DFT results

| crystal | space group | case | theory | remark | result |
|---|---|---|---|---|---|
| Fe5 Ga4 Mn1 | P4/mmm | under +3.38% shear between [100] and [001] | PBEsol+SOC | - | near-Fermi-level density of states (DOS, window half-width ≈ 0.2 eV) 1.170 states/eV per atom; max. atomic spin moment ms 2.101 μB; largest orbital moment magnitude on any atom 0.044 μB |
| Bi1 Cd1 Ga1 Se1 | R3m | - | r2SCAN | - | near-Fermi-level density of states (DOS, window half-width ≈ 0.2 eV) 0.028 states/eV per atom; polycrystalline shear modulus in the Voigt-Reuss-Hill approximation 20.53 GPa; E_VRH 53.66 GPa; c11 78.29 GPa; c12 31.82 GPa; c13 26.91 GPa |
| Co4 Ir3 | Immm | under an applied pressure of 9 GPa | BEEF-vdW | - | near-Fermi-level density of states (DOS, window half-width ≈ 0.2 eV) 1.325 states/eV per atom; spin polarisation of the electronic states near the Fermi level -11.33 %; max. atomic spin moment ms 1.343 μB |
| La2W | I4/mmm | - | HSE03 | - | near-Fermi-level density of states (DOS, window half-width ≈ 0.2 eV) 1.100 states/eV per atom; average electron speed at the Fermi level 3.652 10⁵ m/s |
| Ge1 Hf1 Si1 Zr1 | Pmmm | - | rev-vdW-DF2 | - | near-Fermi-level density of states (DOS, window half-width ≈ 0.2 eV) 0.408 states/eV per atom; average electron speed at the Fermi level 4.400 10⁵ m/s |
| Cr2 Ge1 Mo1 | Ama2 | - | mBEEF | - | near-Fermi-level density of states (DOS, window half-width ≈ 0.2 eV) 0.676 states/eV per atom |
| As1 Mg1 Ni1 | F-43m | lattice fixed to that of NiZnAs | HSE06 | - | near-Fermi-level density of states (DOS, window half-width ≈ 0.2 eV) 0.366 states/eV per atom; max. atomic spin moment ms 0.000 μB |
| Al2 Ga3 Zr3 | Pmmm | - | PBEsol | - | near-Fermi-level density of states (DOS, window half-width ≈ 0.2 eV) 0.500 states/eV per atom |
| Zr2WS2Se4 | P3m1 | - | MS-PBEl | - | near-Fermi-level density of states (DOS, window half-width ≈ 0.2 eV) 0.245 states/eV per atom |
| Au2 Ga2 Pt3 | R-3m | - | optB88-vdW | - | near-Fermi-level density of states (DOS, window half-width ≈ 0.2 eV) 0.404 states/eV per atom |
| Mg1 Sc1 Sn6 | P4/mmm | - | LDA | doubtful | near-Fermi-level density of states (DOS, window half-width ≈ 0.2 eV) 0.456 states/eV per atom |
| N1 Pb1 Pt1 | P42/mmc | - | AM05 | - | near-Fermi-level density of states (DOS, window half-width ≈ 0.2 eV) 0.347 states/eV per atom |
| S1 Se3 Te1 Zn5 | R3m | - | r2SCAN | - | near-Fermi-level density of states (DOS, window half-width ≈ 0.2 eV) 0.148 states/eV per atom |
| Cu2 Ga1 Te4 Zn1 | I-4 | +1% [100] uniaxial strain, lateral dimensions fixed | PBEsol | - | near-Fermi-level density of states (DOS, window half-width ≈ 0.2 eV) 0.424 states/eV per atom; strain energy per atom 0.761 meV per atom; longitudinal stress in uniaxial tension (+) or compression (−) 0.881 GPa |
| Fe4 Hf1 Pt1 | F-43m | ↑↑↓↓ spin order | PBEsol+SOC | - | near-Fermi-level density of states (DOS, window half-width ≈ 0.2 eV) 1.678 states/eV per atom; max. atomic spin moment ms 1.523 μB; largest orbital moment magnitude on any atom 0.040 μB; total energy with respect to the ferromagnetically initialised state 185.1 meV per Fe atom |
| Fe3 Mn2 Ni3 Pd2 | P4/mmm | - | HISS | - | near-Fermi-level density of states (DOS, window half-width ≈ 0.2 eV) 0.263 states/eV per atom; spin polarisation of the electronic states near the Fermi level -23.25 %; max. atomic spin moment ms 4.168 μB |